compound; space group; theory; total spin magnetization with SOC [μB per formula unit]
BaSrPtGa; R3m; r2SCAN+rVV10; 0.17